* FeCo7Ni2 [P-1], Mn substituting for Co (next to 9 Co, 1 Fe and 2 Ni), 1 in 21: r2SCAN mean density of states in a window of roughly ±0.4 eV centred on E_F 0.832 states/eV per atom, spin polarization near the Fermi level -68.51 %, net spin magnetisation per cell 52.53 μB, largest atomic spin magnetic moment 3.471 μB
* Cu3AgCo3 [P63mc, no. 186], manganese incorporated on the copper sublattice (site 1 of 3), 5.56% Mn: r2SCAN mean density of states in a window of roughly ±0.4 eV centred on E_F 0.508 states/eV per atom, spin polarization near the Fermi level -47.33 %, largest atomic spin magnetic moment 3.714 μB
* Pt5Al [Cmmm], Au substituting for Pt (site 1 of 3), 1 in 30: r²SCAN+rVV10 mean density of states in a window of roughly ±0.4 eV centred on E_F 0.670 states/eV per atom
* RuCeSiH [P4/nmm, no. 129], neutral silicon monovacancy, 32-atom cell: r2SCAN mean density of states in a window of roughly ±0.4 eV centred on E_F 0.977 states/eV per atom, spin polarization near the Fermi level 51.40 %, net spin magnetisation per cell 5.962 μB, largest atomic spin magnetic moment 0.766 μB
* AlFe4Hf [F-43m, no. 216]: LDA mean density of states in a window of roughly ±0.4 eV centred on E_F 0.883 states/eV per atom, spin polarization near the Fermi level -3.61 %, largest atomic spin magnetic moment 1.583 μB
* pentavanadium octasulfide (V5S8) [C2/m, no. 12], bismuth incorporated on the vanadium sublattice (site 1 of 3), 1 in 10: PBEsol (remark: doubtful: the moment doesn't fit the electron count, so bands are partly filled on this k-mesh) mean density of states in a window of roughly ±0.4 eV centred on E_F 0.642 states/eV per atom, spin polarization near the Fermi level 14.24 %, net spin magnetisation per cell 2.405 μB, largest atomic spin magnetic moment 1.602 μB
* PtPdZrSi2 [I-4m2, no. 119]: LDA mean density of states in a window of roughly ±0.4 eV centred on E_F 0.536 states/eV per atom
* SnGa2Co2 [P-3m1, no. 164], neutral cobalt monovacancy, 30-atom cell: HISS mean density of states in a window of roughly ±0.4 eV centred on E_F 0.388 states/eV per atom